Simulation summary

compound, functional, remark, result
Co monomer on a monolayer of Cu strained pseudomorphically to Rh(111), DFT (PBEsol), the added element's arrangement is assumed, distance to the nearest Cu atom (at its lowest site) 2.30 Å; height above the clean surface's outermost atom (at its lowest site) 1.59 Å; Bader charge (at its lowest site) 0.14 e; magnitude of its Hirshfeld spin moment (at its lowest site) 2.09 μB; energy in the hcp hollow less that in the fcc hollow 0.032 eV
single Ru atom adsorbed on a pseudomorphic Cu bilayer on Pt(111), DFT (PBEsol), "the adatom is metastable, as it's lower once it enters or rearranges the surface; the adatom is partly embedded, or the surface buckles under it; functionals disagree on its spin; the added element's arrangement is assumed", distance to the nearest Cu atom (at its lowest site) 2.32 Å; height above the clean surface's outermost atom (at its lowest site) 0.11 Å; Bader charge (at its lowest site) -0.15 e; magnitude of its Hirshfeld spin moment (at its lowest site) 0.81 μB